Computed values

Task: estimate the HSE12s+SOC result for trigonal Ti₂Ta₃WC₃ (No. 156).
Answer: volume per atom 13 Å3/atom

Q: What does DFT (PBEsol) give for AlHfBi (P4/nmm)?
A: The volume per atom is 23 Å3/atom.

Task: estimate the PET-OMat-S (machine-learned potential) result for orthorhombic Mg₃Hf₂ZrNi₆ (No. 71).
Answer: volume per atom 15 Å3/atom

Task: estimate the EAM (force field) result for orthorhombic WMo₂Al (No. 40).
Answer: volume per atom 17 Å3/atom